With ωB97X-D3(BJ), we obtain for the TaI<sub>5</sub>·HN(CH<sub>3</sub>)<sub>2</sub> adduct preceding gas-phase protolysis to Ta(N(CH<sub>3</sub>)<sub>2</sub>)I4 and HI (spin multiplicity 1) a Ta-I distance (bond that the reaction breaks) of 2.69 Å, a Ta-I Mayer bond order (bond that the reaction breaks) of 1.17, a H-N distance (bond that the reaction breaks) of 1.02 Å, a H-N Mayer bond order (bond that the reaction breaks) of 0.94, a Ta-N distance (bond that the reaction forms) of 2.41 Å and a Ta-N Mayer bond order (bond that the reaction forms) of 0.39.